Simulation summary

With r2SCAN meta-GGA, we obtain for ScZr₃ in P6₃/mmc a bandwidth of hyperbolic dispersion of 0.00 eV, a C* (CIE L*C*h) of 3, a L* of 83, an a* (+ red, − green) of -2, a b* of 2 and a lowest of the three principal plasma energies of 3.10 eV.
With HSE06 hybrid DFT, we obtain for Be2SnSiP4 in I-4 a calculated direct gap E_g^dir of 1.89 eV, a mass density of 3.31 g/cc and an energy relative to the most stable decomposition products of 23 meV atom⁻¹.
With Boltzmann equation in r2SCAN, we obtain for Sc₂TiO₅ in Cmcm (temperature: 300) a r2SCAN direction-averaged lattice thermal conductivity κ_L at 300 K of 9.22 W/(m K), a 300 K lattice thermal conductivity (LTC) in the lowest-κ direction from r2SCAN Boltzmann transport calculations of 8.25 W/(m K), a r2SCAN Boltzmann-transport lattice thermal conductivity anisotropy (highest/lowest direction) at 300 K of 1.18, a ⟨Γ/ω⟩ (phonon BTE, r2SCAN, 300 K) of 2.55 % and a coherence fraction κ_C/(κ_P + κ_C) at 300 K from r2SCAN BTE calculations of 7.56 %.
Calculations on KPd₄Tl₆ in I4̄2m with r2SCAN meta-GGA yield a magnetic moment of 0.00 Bohr magnetons per atom.